First-principles data

formula; space group; theory; remark; excess enthalpy over a mechanical mixture of F4̄3m LiZrCu₄ and F4̄3m LiZrAu₄ [meV atom⁻¹]
LiZrCuAu₃; R3m, rhombohedral; DFT (LDA); doubtful: it includes the strain energy of another functional's geometry; -60.97
LiZrCu₂Au₂; Imm2, orthorhombic; DFT-PBEsol; doubtful: the cell and its end members may not have kept one structure; -75.50
LiZrCu₃Au; R3m, rhombohedral; DFT-PBEsol; doubtful: the cell and its end members may not have kept one structure; -52.45